Calculated properties

1. Na2 O2 Sr1 (P-3m1): BLYP ΔE_f -2.09 eV per atom
2. Mg1 Se5 Sn4 (I4/m): GGA-PBEsol ΔE_f -0.58 eV per atom